Simulation summary

Compound; Method; Remark; Result
I-42d CuAlSe2(110) on P-4m2 Si3Ge(112) [diamond structure (110)]; r2SCAN+rVV10 with HSE06 band edges; not checked against measurements; "valence-band edge of CuAlSe2 above that of Si3Ge -1.02 eV; conduction-band edge of CuAlSe2 above that of Si3Ge 0.46 eV"
InSe(0001) [P63/mmc] on a trigonal CaI2(0001) substrate; r2SCAN+rVV10 with HSE06 band edges; -; "valence-band edge of InSe above that of CaI2 1.29 eV; conduction-band edge of InSe above that of CaI2 -1.86 eV"
cubic CdS(110) on an orthorhombic YCrO3(100) substrate; r2SCAN+rVV10 with HSE06 band edges; -; "valence-band edge of CdS above that of YCrO3 0.28 eV; conduction-band edge of CdS above that of YCrO3 -2.04 eV"
cubic InAs(100) on a cubic InP(100) substrate, coincidence cell 2; r2SCAN+rVV10 with HSE06 band edges; -; valence-band edge of InAs above that of InP 0.40 eV
tetragonal InGaP2(100) [zincblende (110)] on a tetragonal AgAlSe2(110) substrate, coincidence cell 2; r2SCAN+rVV10; this method missed its lab check; "valence-band edge of InGaP2 above that of AgAlSe2 0.67 eV; conduction-band edge of InGaP2 above that of AgAlSe2 0.28 eV"
α-NaFeO2-type KBiS2(10-14) on a cubic Ge(110) substrate; r2SCAN+rVV10 with HSE06 band edges; -; valence-band edge of KBiS2 above that of Ge -1.24 eV
rhombohedral RbTbS2(10-14) on a cubic ZnSe2(110) substrate; r2SCAN+rVV10 with HSE06 band edges; 4f levels left out; "valence-band edge of RbTbS2 above that of ZnSe2 -0.93 eV; conduction-band edge of RbTbS2 above that of ZnSe2 0.54 eV"
monoclinic Sr2B2O5(001) on a cubic LaAlO3(110) substrate; r2SCAN+rVV10 with HSE06 band edges; -; "valence-band edge of Sr2B2O5 above that of LaAlO3 -0.42 eV; conduction-band edge of Sr2B2O5 above that of LaAlO3 0.88 eV"
C2/c Nb2O5(100) on P4/mmm Ca3BN3(110); r2SCAN+rVV10 with HSE06 band edges; -; "valence-band edge of Nb2O5 above that of Ca3BN3 -2.86 eV; conduction-band edge of Nb2O5 above that of Ca3BN3 -0.05 eV"
I-42m Cu2HgSiTe4(001) on I4/mmm Ba2PbO4(001); r2SCAN+rVV10 with HSE06 band edges; -; "valence-band edge of Cu2HgSiTe4 above that of Ba2PbO4 1.79 eV; conduction-band edge of Cu2HgSiTe4 above that of Ba2PbO4 0.08 eV"
tetragonal KrF2(112) on a tetragonal CdGeAs2(110) substrate; r2SCAN+rVV10 with HSE06 band edges; -; "valence-band edge of KrF2 above that of CdGeAs2 -3.54 eV; conduction-band edge of KrF2 above that of CdGeAs2 0.65 eV"
orthorhombic MoO3(100) on a cubic RbI(110) substrate; r2SCAN+rVV10 with HSE06 band edges; -; "valence-band edge of MoO3 above that of RbI -2.67 eV; conduction-band edge of MoO3 above that of RbI -4.07 eV"
F-43m GaN(110) on F-43m LiZnP(110); r2SCAN+rVV10 with HSE06 band edges; -; "valence-band edge of GaN above that of LiZnP -1.75 eV; conduction-band edge of GaN above that of LiZnP -0.60 eV"
tetragonal Cu2ZnGeS4(110) on a tetragonal HgCdTe2(112) [zincblende (110)] substrate; r2SCAN+rVV10 with HSE06 band edges; -; "valence-band edge of Cu2ZnGeS4 above that of HgCdTe2 -0.31 eV; conduction-band edge of Cu2ZnGeS4 above that of HgCdTe2 0.92 eV"
zinc-blende BN(110) on a tetragonal CdZnTe2(100) [zincblende (110)] substrate; r2SCAN+rVV10 with HSE06 band edges; -; "valence-band edge of BN above that of CdZnTe2 -2.30 eV; conduction-band edge of BN above that of CdZnTe2 1.97 eV"
I-42d ZnSnSb2(101) on Pmn21 Cu3AsS4(010); r2SCAN+rVV10 with HSE06 band edges; -; "valence-band edge of ZnSnSb2 above that of Cu3AsS4 0.75 eV; conduction-band edge of ZnSnSb2 above that of Cu3AsS4 0.15 eV"
cubic CdS(111)A on a cubic GaAs(111)B substrate, coincidence cell 3; r2SCAN+rVV10; not checked against measurements; "valence-band edge of CdS above that of GaAs -1.61 eV; conduction-band edge of CdS above that of GaAs -1.02 eV"
P63/mmc CuScO2(10-10) on F-43m BP(110); r2SCAN+rVV10 with HSE06 band edges; -; "valence-band edge of CuScO2 above that of BP -0.94 eV; conduction-band edge of CuScO2 above that of BP 0.76 eV"
cubic Li2Te(110) on a ferroelectric orthorhombic HfO2(110) substrate; r2SCAN+rVV10 with HSE06 band edges; -; "valence-band edge of Li2Te above that of HfO2 3.07 eV; conduction-band edge of Li2Te above that of HfO2 -0.05 eV"
hexagonal AlN(11-20) on a cubic AlP(110) substrate; r2SCAN+rVV10 with HSE06 band edges; -; "valence-band edge of AlN above that of AlP -1.73 eV; conduction-band edge of AlN above that of AlP 1.65 eV"
cubic ZnS(110) on a rhombohedral RbDyS2(10-11) substrate; r2SCAN+rVV10 with HSE06 band edges; 4f levels left out; "valence-band edge of ZnS above that of RbDyS2 0.10 eV; conduction-band edge of ZnS above that of RbDyS2 0.36 eV"
cubic GeTe(110) on a cubic Lu2Ti2O7(110) substrate; r2SCAN+rVV10 with HSE06 band edges; -; "valence-band edge of GeTe above that of Lu2Ti2O7 3.72 eV; conduction-band edge of GeTe above that of Lu2Ti2O7 -0.27 eV"
rhombohedral Ca2AsI(10-14) on an orthorhombic AlO2H(100) substrate; r2SCAN+rVV10 with HSE06 band edges; -; "valence-band edge of Ca2AsI above that of AlO2H 4.28 eV; conduction-band edge of Ca2AsI above that of AlO2H -1.47 eV"
Pm-3m RbMnF3(100) on F-43m CdS(100); r2SCAN+rVV10 with HSE06 band edges; -; "valence-band edge of RbMnF3 above that of CdS 0.44 eV; conduction-band edge of RbMnF3 above that of CdS 3.81 eV"